Computed values

According to r2SCAN+rVV10, rutile MgF$_2$ has an enthalpy of formation of -3.87 eV atom⁻¹. Experiment gives MgF2 (P42/mnm) a formation enthalpy of -1124 kJ/mol (rutile). At the DFT-r2SCAN level, a (1 3 0)-oriented surface of lanthanum gallium oxide LaGaO (space group Cmcm) shows a work function φ of 2.48 eV. According to r2SCANh, the zinc molybdenum oxide ZnMo$_3$O$_7$ (space group R3) has a cell volume per atom of 11.2 A^3/atom. At the a photodiode's simulation (drift-diffusion, with HSE06's gap and AMSET on r2SCAN's bands) level, monoclinic SiAs (space group C2/m) shows a photodiode cut-off frequency of 31.36 GHz, a η × f$_{3dB}$ of 14.15 GHz and a quantum efficiency η at λ = 580 nm of 45 %. According to DFT-r2SCAN, the sodium strontium nitride Na$_2$Sr$_2$N (space group P-3m1) (spin-orbit: if heavy) has a r2SCAN resistivity of a square wire of width 8 nm at 300 K, including any spin-orbit correction of 17.5 micro-ohm cm. At the DFT-r2SCAN level, a (0 0 1)-oriented surface of Sr$_2$AgHg$_2$(AsO$_4$)$_3$ (space group I4$_1$/acd) (remark: may be polar) shows an E$_{surf}$ of 0.75 J/m^2. At the r2SCAN+rVV10 level, intermetallic BaPr$_3$Cu$_4$ (space group Pmmm) shows a K$_0$ of 31 GPa. At the DFT-r2SCAN level, W5Al3 (space group P4/mmm) shows a net magnetization of 0.00 μB/atom. At the r2SCAN+rVV10 level, the tantalum palladium selenide Ta$_2$PdSe$_6$ (space group C2/m) shows a shear modulus of 21 GPa and a Young modulus of 55 GPa. According to r2SCAN+rVV10, the mercury cadmium telluride HgCd$_2$Te$_3$ (space group Cmc2$_1$) has an enthalpy of formation of -0.39 eV atom⁻¹. According to DFT-r2SCAN, the scandium aluminum nitride ScAl$_7$N$_8$ (space group Cm) has a phonon thermal conductivity κ$_{ph}$ in the direction where it is highest, from the Boltzmann equation with r2SCAN at 300 K of 105.44 W/m·K. At the DFT-r2SCAN level, a (2 1 0)-oriented surface of intermetallic NaSr$_6$Mg$_{23}$ (space group Fm-3m) shows an E$_{surf}$ of 0.64 J/m^2.